Simulation summary

- Na2Ag2Br5 (space group Ima2, no. 46): r2SCAN+rVV10 field gradient Vzz (Na) 0.76 ×10²¹ V/m², field gradient's asymmetry (Na) 0.24, quadrupole coupling size (Na) 1.91 MHz, highest NQR line (Na) 0.962 MHz
- NaSrRu2O8 (space group I-4, no. 82): r2SCAN Curie Weiss temperature -2.7 K
- SrCa7Mn7CrO21 (space group P1, no. 1): r2SCAN+U nearest neighbours (Cr–O) 1.73 Å, nearest neighbours (Mn–O) 1.90 Å, nearest neighbours (Ca–O) 2.28 Å, nearest neighbours (Sr–O) 2.49 Å
- C6H6NO6PZn (space group P21/m, no. 11): HSE06 calculated least direct gap 4.21 eV, calculated band gap with spin-orbit coupling 4.05 eV
- Co3AlO6 (space group C2/m, no. 12): r2SCAN+U magnetisation 0.72 T, spin polarisation at Fermi level -100 %
- Ag3Au7Sn2 (space group P2/m, no. 10): r2SCAN electrons per atom (filled shells, Ag 4d) 9.9, band centre from the Fermi level (filled shells, Ag 4d) -4.78 eV, electrons per atom (filled shells, Au 5d) 9.7, band centre from the Fermi level (filled shells, Au 5d) -4.52 eV, electrons per atom (filled shells, Sn 5s) 1.7, band centre from the Fermi level (filled shells, Sn 5s) -7.46 eV
- Sr3Pt2Ga3 (space group Cmcm, no. 63): r2SCAN unscreened plasma energy of free electrons 3.02 eV, least unscreened plasma energy over polarisations 1.71 eV, lowest plasmon 11.90 eV, plasmonic quality −ε1/ε2 at 633 nm 0.33, sunlight absorbed by an opaque piece 41 %, daylight through a 10 nm film 38 %
- CuTe2Br (space group P21/c, no. 14): HSE06 calculated band gap 1.29 eV [measured: optical gap = 1.2 eV (single crystal, 298 K, spectral reflectance)]
- cubic zinc nitride: r2SCAN shear modulus 65.6 GPa, Young's modulus 172 GPa, Poisson ratio 0.31, density 6.49 g/cm³, hydrostatic bulk modulus 152 GPa, universal anisotropy index 0.15 [measured: density = 6.22 g/cm³ (cubic D5_3 type)]
- Rb2CuScBr6 (space group Fm-3m, no. 225): r2SCAN+rVV10 shifted to the HSE06 gap refractive index at long wavelengths 1.93, electronic permittivity 3.71, refractive index at 589 nm 1.99, Abbe number 18, onset of direct absorption at 1 per μm 3.58 eV, calculated onset above band gap 0.08 eV
- Sc3Zn3O (space group Fd-3m): r2SCAN shear modulus 82.4 GPa, Young's modulus 198 GPa, Poisson ratio 0.20, density 5.40 g/cm³, hydrostatic bulk modulus 111 GPa, universal anisotropy index 0.02
- Ba2Sr2Au (space group P4/mmm): r2SCAN unscreened plasma energy of free electrons 2.40 eV, lowest plasmon 3.95 eV, width of clear window above plasmon 0.09 eV, plasmonic quality −ε1/ε2 at 633 nm 0.80, sunlight absorbed by an opaque piece 40 %, daylight through a 10 nm film 53 %
- SrVO2(PO4) (space group P21/c, no. 14): r2SCAN hole mass (at 39° from c) 2.9 m_e, hole mass (at 39° from the normal to the bc plane) 6.5 m_e, hole mass (along b) 8.9 m_e
- ytterbium(II) bromide (space group Pbcn, no. 60): r2SCAN+rVV10 bulk modulus 30 GPa
- BaMn2FeH8 (space group P-3, no. 147): r2SCAN shifted to the HSE06 gap refractive index at 589 nm (across c) 2.44, refractive index at 589 nm (along c) 2.28
- TiPtSi (space group F-43m, no. 216): r2SCAN cohesive energy with spin-orbit coupling 5.87 eV/atom